First-principles data

G0W0@ωB97X-D3(BJ)//ωB97X-D3(BJ) predicts that gaseous GeCpMe3 (name: (cyclopentadienyl)trimethylgermane) (remark: not checked against measurements) has a binding energy of occupied level 14 (counted from the highest, with levels of like energy grouped) of 22.0 eV, a binding energy of occupied level 15 (counted from the highest, with levels of like energy grouped) of 22.1 eV, a binding energy of occupied level 16 (counted from the highest, with levels of like energy grouped) of 22.9 eV and a binding energy of occupied level 17 (counted from the highest, with levels of like energy grouped) of 26.3 eV.
G0W0@ωB97X-D3(BJ)//ωB97X-D3(BJ) predicts that gaseous GaH3(NHMe2) (name: (dimethylamine)trihydridogallium) (remark: not checked against measurements) has a binding energy of occupied level 14 (counted from the highest, with levels of like energy grouped) of 29.7 eV.